Calculations on the reaction C2H2* → 2 CH* on Rh(211) with optB88-vdW//rev-vdW-DF2 (remark: not checked against measurements) yield a ΔE of reaction with adsorbates at infinite separation of -0.16 eV.
Calculations on the reaction cyclo[C(CH)CCHCHCH]* → cyclo[CCCHCHCH]* + CH* on Al/Sc-terminated Al3Sc(111) with optB88-vdW//rev-vdW-DF2 (remark: not checked against measurements) yield a ΔE of reaction with adsorbates at infinite separation of 0.04 eV.
With PBE0-D3(BJ) on r2SCAN+rVV10 geometries, we obtain for the reaction Si-O + H2O → Si-OH + H-O of one molecule with one Si-O bond in a-Al2SiO5 (avg. over 3 typical bond sites) (remark: the same calculation in r2SCAN+rVV10 missed its lab check on reaction energies; a learned potential made the glass; the search is unsure in glasses with a metal; at some sites the attacked bond doesn't fully break) a reaction energy relative to the gas-phase molecule and the pristine glass (negative = exothermic) of 0.73 eV.
With r2SCAN+rVV10//rev-vdW-DF2, we obtain for the transformation of surface-bound Ti(NH)I2 into surface-bound Ti(HI)NI on the nitrogen/titanium-terminated (100) face of TiN (remark: this method puts whole depositions too far uphill) a ΔE of reaction with adsorbates at infinite separation of 2.75 eV.
With PBE0-D3(BJ) on r2SCAN+rVV10 geometries, we obtain for the reaction Ga-O + HF → Ga-F + H-O of one molecule with one Ga-O bond in amorphous InGaZnO4 (at one 1.9 Å bond picked as typical, with the attacked Ga bonded to 5 O, and the leaving O to 1 Ga and 3 In at angles of 95°, 97° and 134° to the bond) (remark: the same calculation in r2SCAN+rVV10 missed its lab check on reaction energies; a learned potential made the glass; other bonds change too; the search is unsure in glasses with a metal; the molecule falls apart with no barrier; the attacked bond doesn't fully break) a reaction energy relative to the gas-phase molecule and the pristine glass (negative = exothermic) of 0.14 eV.
With rev-vdW-DF2, we obtain for the reaction SiI2N(C(CH3)(NCH(CH3)2))(CH(CH3)2)* → SiIN(C(CH3)(NCH(CH3)2))(CH(CH3)2)* + I* on Si-terminated CoSi2(111) (remark: not checked against measurements) a ΔE of reaction with adsorbates at infinite separation of -0.61 eV.
With RPBE//rev-vdW-DF2, we obtain for the reaction NH3* → NH2* + H* on Ru(0001) precovered with 1.3 PhEt per nm² (1.59 nm² cell, PhEt: ethylbenzene) (remark: not checked against measurements) a ΔE of reaction with adsorbates at infinite separation of -0.02 eV.
Calculations on the reaction H* + H* → H2(g) (recombinative desorption) with one atom from each of two neighbouring top atoms that aren't dimerised (GeH-H and GeH-H) on Ge(001)-(2×1):H at an in-plane strain of −1.5% (2.48 nm² slab cell) with HSE06-D3(BJ)//r2SCAN+rVV10 with a ωB97M-V cluster correction (remark: not checked against measurements) yield a reaction energy to the separated products of 0.04 eV, a ΔE_rxn (adsorbed products, before desorption) of 0.03 eV and an energy needed to release the adsorbed product into the gas phase of 0.01 eV.
Calculations on the reaction SiH4* → SiH3* + H* on Ni-terminated δ-Ni2Si(100) (axes b < a < c) precovered with 1.9 (EtCp) per nm² (simulation cell of 1.57 nm² in the surface plane) with r2SCAN+rVV10//rev-vdW-DF2 (remark: not checked against measurements; it may split as it lands) yield a ΔE of reaction with adsorbates at infinite separation of 0.02 eV.
With RPBE//rev-vdW-DF2, we obtain for the surface step Ta(CH3)3Cl2* + AlI3* → Ta(CH3)3Cl* + AlClI3* on the aluminum-terminated (110) face of Al3Ta (remark: this method puts whole depositions too far uphill; an adsorbed state has a lower form, perhaps behind a barrier; a bond is so stretched that an adsorbate may be little more than its pieces) a ΔE of reaction with adsorbates at infinite separation of -0.28 eV.
With r2SCAN on r2SCAN+rVV10 geometries, we obtain for the reaction Si-O + H2O → Si-OH + H-O of one molecule with one Si-O bond in amorphous Si2N2O (at one 1.63 Å bond picked for a low transition state, with the attacked Si bonded to 3 O and 1 N, and the leaving O to 2 Si at an angle of 120° to the bond) (remark: the same calculation in r2SCAN+rVV10 missed its lab check on reaction energies; a learned potential made the glass; the attacked bond doesn't fully break) a reaction energy relative to the gas-phase molecule and the pristine glass (negative = exothermic) of -0.50 eV.
With rev-vdW-DF2//r2SCAN+rVV10, we obtain for the etch step HF(g) → F (on 3 Ti) + H (on 3 Ti) (HF breaking its H-F bond) on Ti(0001) at zero adsorbate coverage (lateral cell area of 1.19 nm²) (remark: not checked against measurements; its electronic state is in doubt; r2SCAN+rVV10's magnetism here may be an artefact) a reaction energy with the separated reactants as the zero of energy of -3.70 eV.
Calculations on the reaction RuCp2* → Ru(Cp)* + (Cp)* on Ru/Si-terminated CsCl-type RuSi(110) with optB88-vdW//rev-vdW-DF2 (remark: this method puts whole depositions too far uphill) yield a ΔE of reaction with adsorbates at infinite separation of -0.81 eV.
Calculations on the reaction Cu(cod)* → Cu* + cod* on Al-terminated θ-CuAl2(001) (cod: 1,5-cyclooctadiene) with RPBE//rev-vdW-DF2 (remark: this method puts whole depositions too far uphill; the surface itself rearranges) yield a ΔE of reaction with adsorbates at infinite separation of -0.15 eV.
Calculations on the reaction Si-H* + SiH3Me → Si-SiH2Me* + H2 (SiH3Me = methylsilane) on H/Si(100)-(2×1) at one H per dimer atom (lateral cell area: 1.18 nm²) with HSE06-D3(BJ)//r2SCAN+rVV10 (remark: not checked against measurements) yield a reaction energy from the separated reactants to the adsorbed products of -0.39 eV, a ΔE_rxn (separated reactants → separated products) of -0.32 eV and an energy cost of desorbing the volatile by-product of 0.07 eV.
With r2SCAN+rVV10//rev-vdW-DF2, we obtain for *OOH → *O2 + *H over W(110) (remark: not checked against measurements) a ΔE of reaction with adsorbates at infinite separation of 0.21 eV.